DFT results

1. BiCa₂Rb₂Sb (space group P4mm), -3% uniaxial strain along [100]: r2SCAN+D4 strain energy Es 3.996 meV atom⁻¹, axial stress under uniaxial loading (tensile positive) -1.020 GPa